hexagonal diamond Sn (space group P63/mmc), (0001) surface, 3.8 Å film, hydrogen-capped by r2SCAN -> slab thickness between the outermost non-H nuclei 0.841 Å, smallest separation between two non-hydrogen atoms 2.801 Å
(110) zincblende Si0.5Ge0.5 surface, 5.9 Å slab, dangling bonds saturated with H by r2SCAN -> slab thickness between the outermost non-H nuclei 3.868 Å, smallest separation between two non-hydrogen atoms 2.384 Å